Simulation summary

At the PBEsol on r2SCAN geometries level, Cr at the Al position in PtAl2 (platinum dialuminide) in Fm-3m (remark: not checked against measurements) shows a solution energy of Cr relative to bulk Cr and bulk Al of 2.05 eV.

At the rev-vdW-DF2 level, CH3 adsorbed on Al/Ni-terminated NiAl(110) precovered with 3.7 (Cp) per nm² (1.64 nm² cell) shows a q_Bader(ads) of -0.69 e, a Δφ on adsorption of 0.01 eV and a highest harmonic vibrational frequency of the adsorbate of 3008 cm^-1.

According to ωB97M-V//r2SCAN+rVV10, the reaction Hf(acac)4* → Hf vacancy + Hf(acac)4(g) at a top Hf atom (originally bonded to 6 F) on HfF4(-111) (1.78 nm² cell) (remark: not checked against measurements; a state may be metastable; crowded by its periodic images) has an energy required for desorption of the etch product of 3.52 eV.

According to r2SCAN+rVV10, the band of the wag of NH2 bonded to Hf and Si (the lower in wavenumber of 2 such; one mode per cell) at the reacting site after the step N-HfCl2(NH2)* + NH3 → N-HfCl(NH2)2* + HCl (earlier: HfCl4 binds at N-H and loses Cl as HCl, then NH3 replaces the grafted group's Cl with NH2, releasing HCl) on β-Si3N4(0001) with 6.0 NH2 and 6.0 NH per nm² (1.5 nm² cell) (remark: the product may have lower forms) has a relative contribution of the named vibration to the band of 50 %.

At the r2SCAN on HSE06 geometries level, Os at the Ti position in tetragonal strontium titanium trioxide in I4/mcm (charge +3, spin 1/2, about C1 symmetry, nucleus: Sr with 12 O at 2.67 to 2.89 Å, 3.45 Å from the atom with the most spin, mean of 2 alike) (remark: some of the distortion may be the host's own; the isotropic part lacks core polarization) shows an isotropic HFC of ⁸⁷Sr of -1.50 MHz and an axial part (A∥ − A_iso)/2 of the ⁸⁷Sr hyperfine interaction of -0.23 MHz.

At the rev-vdW-DF2 level, P on S's site in free-standing monolayer MoS2 (2H) under 2% biaxial tension (remark: such values missed their lab check) shows a (+1/0) defect level above the top of the valence band of -0.28 eV, a (+1/0) defect level below the bottom of the conduction band of 1.59 eV, a (+1/0) transition level referenced to vacuum of -6.34 eV, a (0/-1) defect level above the top of the valence band of 0.50 eV, a (0/-1) defect level below the bottom of the conduction band of 0.81 eV and a (0/-1) transition level referenced to vacuum of -5.56 eV.

According to DD-RSH-CAM, Ag at the Nb position in B-diniobium pentoxide in C2/c has a minimum Ag–O interatomic distance in charge state +6 of 2.04 Å, a Δr(Ag) from the lattice site, q = +6 of 0.11 Å, a minimum Ag–O interatomic distance in charge state +5 of 2.04 Å, a Δr(Ag) from the lattice site, q = +5 of 0.17 Å, a minimum Ag–O interatomic distance in charge state +1 of 2.01 Å and a Δr(Ag) from the lattice site, q = +1 of 0.42 Å.

According to r2SCAN meta-GGA, S_i diffusion in C-type yttrium sesquioxide (path: the lowest for long-range travel, charge +2) (remark: not checked against measurements) has an activation barrier for hopping of 1.27 eV, a migration volume (positive if pressure raises the barrier) of -1.2 Å³, a dE_m/dε for in-plane biaxial strain, (001) plane (ε > 0 in tension, min. over orientations) of -60 meV/%, a rate of change of the diffusion barrier with equibiaxial tensile strain in the (001) plane, highest value over orientations of 119 meV/%, a min. dE_m/dε over orientations (uniaxial stress ∥ [110], tensile ε > 0) of -101 meV/% and a (∂Em/∂ε)_max over orientations, uniaxial stress along [110], tension positive of 79 meV/%.